With HSE06-D3(BJ)//r2SCAN+rVV10 with a CCSD(T) cluster correction, we obtain for the reaction SbCl3(g) → SbCl2* + Cl* (dissociative adsorption) at two bonded surface atoms (bare Si and bare Si) on H/Si(110) surface, H-covered everywhere but the reaction site (A = 1.25 nm² per surface cell) (remark: not checked against measurements) an energy of the product relative to the separated reactants of -3.10 eV.